Ga4TeSe3 in P21/m, No. 11, neutral interstitial Ga, pure-element reservoirs, 32-atom supercell
functional: r2SCAN+rVV10
remark: doubtful: it includes the strain energy of another functional's geometry
ΔEf: 1.78 eV

CsC2N2I3 in Pmmn, No. 59, substitutional Si impurity at the N site, 1-in-8 replacement
functional: r2SCAN+D4
remark: doubtful: the cell isn't fully relaxed
substitutional energy: 4.02 eV

Ba2Au3Zn4Sn in C222, No. 21, substitutional Cu impurity at the Zn site (site 2 of 3), 1-in-12 replacement
functional: rev-vdW-DF2
remark: doubtful: it includes the strain energy of another functional's geometry
substitutional energy: 0.53 eV

Fe2Rh6B (111) in Fm-3m, No. 225, slab thickness = 17.9 Å
functional: HSE
net magnetic moment μ: 1.17 Bohr magnetons per atom

TiRu5Si4 (101) in P4/mmm, No. 123, slab thickness = 5.8 Å
functional: PET-MAD-S 1.6 (machine-learned potential)
surface formation energy: 2.69 J/m^2

Cu4Ag2Al9 in C2
functional: EAM (force field)
S-wave velocity of the polycrystalline material: 2.670 km s⁻¹
ΘD (elastic): 358.2 K

Ba2Pt6BSb in R-3m, No. 166
functional: MS-PBEl
DOS near EF (about ±0.4 eV): 0.420 states/eV per atom

HoSI in Pmmn, No. 59
functional: rVV10
average volume per atom: 33.7 Å3/atom